Simulation summary

Interstitial Ti in diamond cubic Si [Fd-3m] (charge +2, spin 1, about C3v symmetry, nucleus: Si with 4 Si at 2.35 to 2.36 Å, 4.51 Å from the atom with the most spin, mean of 6 alike) was studied in DFT-HSE06 (remark: the isotropic part lacks core polarization), where its principal ²⁹Si hyperfine value (smallest in size) equals -2.95 MHz, its principal ²⁹Si hyperfine value (middle in size) equals -3.03 MHz and its principal ²⁹Si hyperfine value (largest in size) equals -3.61 MHz. The point defect Fe_{Si} in 4H-silicon carbide [P6_3mc] (4H polytype, charge 0, spin 2, on the hexagonal site of Si, about Cs symmetry, nucleus: Si with 4 C at 1.86 to 1.89 Å, 3.09 Å from the atom with the most spin, the higher in isotropic coupling's size of 2 such) was studied in DFT-HSE06 (remark: the isotropic part lacks core polarization), where its principal ²⁹Si hyperfine value (smallest in size) equals -5.02 MHz, its principal ²⁹Si hyperfine value (middle in size) equals -5.33 MHz and its principal ²⁹Si hyperfine value (largest in size) equals -7.60 MHz. The point defect Y_{Si} in beta-silicon nitride (charge 0, spin 1/2, about Cs symmetry, nucleus: Si with 4 N at 1.70 to 1.73 Å, 1.73 Å from the atom with the most spin) was studied in DFT-HSE06 (remark: the isotropic part lacks core polarization), where its principal ²⁹Si hyperfine value (smallest in size) equals 23.4 MHz, its principal ²⁹Si hyperfine value (middle in size) equals 23.7 MHz and its principal ²⁹Si hyperfine value (largest in size) equals 24.7 MHz. Be on Si's site in α-quartz SiO2 [P3221] (charge -1, spin 1/2, about C1 symmetry, nucleus: Si with 4 O at 1.61 to 1.63 Å, 3.51 Å from the atom with the most spin) was studied in DFT-HSE06 (remark: the isotropic part lacks core polarization), where its principal ²⁹Si hyperfine value (smallest in size) equals 11.8 MHz, its principal ²⁹Si hyperfine value (middle in size) equals 17.0 MHz and its principal ²⁹Si hyperfine value (largest in size) equals 17.4 MHz.